First-principles data

DFT (r2SCAN) predicts that NaPd3Sb2 (P6mm) has a density of 7.73 g/cm³, a cohesive energy of 3.48 eV/atom and a states at Fermi level of 0.43 per eV per atom.

DFT (r2SCAN) gives LiTlTeO3 (R3m) a formation energy of -1.26 eV/atom.

r2SCAN+rVV10 predicts that orthorhombic Mg3AsN (Cmcm) has a density of 3.48 g/cm³, an energy above competing phases of 197 meV/atom, a cohesive energy of 3.38 eV/atom and a states at Fermi level of 0.19 per eV per atom.

DFT (r2SCAN) gives monoclinic Tl2Si2O7 (C2/m) a calculated band gap of 1.61 eV.